Calculated properties

intermetallic Ag$_{3}$CuAu$_{2}$In$_{2}$ (No. 25) was studied in optB88-vdW, where its formation energy equals 0.1 eV per atom.

ScTaO4 (C2/m) was studied in DFT (PBEsol), where its formation energy equals -3.3 eV per atom.

Within DFT (PBEsol), CsRbCl2 (P4/mmm) is found to have a formation energy of -2.0 eV per atom.

ordered Bi$_{2}$Se$_{0.5}$S$_{2.5}$ (No. 11) was studied in PET-OMat-S (machine-learned potential), where its formation energy equals -0.3 eV per atom.